Within DFT-PBEsol, ordered Si0.5Ge0.5C in No. 40 (remark: doubtful: the cell and its end members may not have kept one structure) is found to have an energy of mixing from SiC and GeC in the Ama2 structure of 40.08 meV/atom.